1. rock-salt CdS [Fm-3m]: GGA-PBEsol formation energy per atom -0.56 eV per atom [measured: CdS (wurtzite, P63mc): formation enthalpy -144.3 kJ/mol (298 K)]
2. CdPb2STe2 [P-3m1, No. 164]: PET-OMAD-S (machine-learned potential) C44 27.22 GPa, Voigt-Reuss-Hill Poisson ratio ν_VRH 0.317, speed of sound (longitudinal, polycrystalline) 3.085 km/s, transverse wave speed cT in a polycrystalline solid 1.598 km/s, θD^el 174.2 K
3. wurtzite InN [P63mc], +1.2% biaxial strain in the (0001) plane: GFN1-xTB (tight binding) E(ε) − E(0) 2.063 meV atom⁻¹, ⟨σ∥⟩ (tension positive) 1.551 GPa
4. Cu3SbTe4 [P-43m]: GGA-PBEsol formation energy per atom 0.05 eV per atom
5. Na2Te [Fm-3m, No. 225], -3% uniaxial strain along [001]: HSE06@PBE calculated lowest direct band-gap energy E_dir 2.808 eV
6. breithauptite (NiSb) [P63/mmc]: r2SCAN meta-GGA bulk resistivity at room temperature 8.4 μΩ·cm
7. Zn2SeTe [P-4m2, No. 115], +1% uniaxial strain along [001]: PET-MAD-S 1.6 (machine-learned potential) V/N 25.6 Å³ per atom
8. NbTaGe [P3m1, No. 156]: DFT-LDA V/N 17.4 Å³ per atom